Simulation summary

- fcc Cu Σ3(112)[1-10] symmetric tilt GB with Ti solute, 1.6 solute atoms per nm²: DFT-r2SCAN (remark: this method missed its lab check) segregation energy from its most stable site in bulk Cu (negative if bound) (most stable site) -0.21 eV